Calculated properties

YAlN$_2$ (R$\bar{3}$m, No. 166), (11$\bar{2}$0) slab, 8.0 Å slab | DFT-LDA | electron affinity 2.7 eV
2H-silicon carbide, (11$\bar{2}$0) slab, d$_{slab}$ = 6.2 Å, hydrogen termination | DFT (PBEsol) | electron affinity 2.0 eV